First-principles data

We ran DFT-r2SCAN on FeAl₂B₆ in R3̄m and found that its net spin moment is 0.26 Bohr magnetons per atom.
When MoSeTe in P6₃mc (-0.5% (0001) biaxial strain) is calculated with PBE+D2, the computed band-gap energy is 0.64 eV.
When B2 LuAg is calculated with WC, the average volume per atom is 21.4 Å3/atom.
We ran LDA (VWN) on TiAg in Pm3̄m and found that its net spin moment is 0.42 Bohr magnetons per atom.
We ran DFT-HSE06 on MnCl₂ in C2/m and found that its computed band-gap energy is 4.89 eV.
When ordered Sn₀.₁₂₅Si₀.₃₇₅Ge₀.₅ in P4̄m2 (uniaxial [001] strain of -1.6%) is calculated with GFN1-xTB (tight binding), the lowest zone-center optical phonon frequency (negative if imaginary) is 39.09 1/cm.
When B2 NiAl (+1.5% biaxial (001) strain at constant perpendicular cell length) is calculated with DFT-PBE, the electronic DOS in a window of about ±0.2 eV centered on the Fermi energy is 0.429 states/eV per atom and the mean Fermi velocity ⟨v_F⟩ is 7.184 10⁵ m/s.
We ran DFT-PBE on TiBrCl in Imma and found that its maximum spin magnetic moment on a single atom is 1.637 μB and its energy per atom referenced to the P4/nmm atomic arrangement is -2.024 meV/atom.
We ran PET-OMat-S (machine-learned potential) on Ti₂CSi in Pmmn and found that its formation energy is -0.60 eV/atom.
When Cd2SeTe in P-4m2 is calculated with MACE-MPA-0 (machine-learned potential), the incompressibility is 36 GPa.
When K₂LiSb in Cmcm is calculated with PBE+U, the effective mass of electrons is 0.16 m0.
We ran DFT (LDA) on Ta₂NbPS₁₀ in Pmm2 (at 0.5 GPa) (remark: doubtful: the cell's symmetry or starting geometry may have kept it from a lower structure) and found that its average volume per atom is 20.8 Å3/atom.